According to MACE-MPA-0 (machine-learned potential), Fe4Cu3Pt2 (Imm2, orthorhombic) (remark: without LO-TO splitting) has a top zone-centre optical mode of 218 cm^-1.
At the HSE06 level, CaBeNH (P3m1) shows a calculated direct gap E_g,dir of 3.670 eV, a VRH shear modulus G of 52.17 GPa, an isotropic Young's modulus in the Voigt–Reuss–Hill (VRH) scheme of 130.8 GPa, an elastic modulus C11 of 182.0 GPa, an elastic modulus C12 of 104.9 GPa and an elastic modulus C13 of 47.92 GPa.